CCSD(T)//PBE0-D3(BJ) run on gas-phase reaction TaO(OH)3 → TaO(OH)2 + OH (remark: not checked against measurements) finished: reaction enthalpy for bond cleavage at 298 K = 529.6 kJ/mol
transition-state theory on rev-vdW-DF2 on r2SCAN+rVV10 geometries run on Al2O3 glass, one He atom (remark: not checked against measurements; a learned potential made the glass; uncertain by an order of magnitude or more; a real film may be far more permeable) finished: log₁₀[P/(mol m⁻¹ s⁻¹ Pa⁻¹)] for the dilute gas at 25 °C, 5-cell median = -41.8, log₁₀[P/(mol m⁻¹ s⁻¹ Pa⁻¹)] for the dilute gas at 200 °C, 5-cell median = -31.4, log₁₀[P/(mol m⁻¹ s⁻¹ Pa⁻¹)] for the dilute gas at 400 °C, 5-cell median = -26.1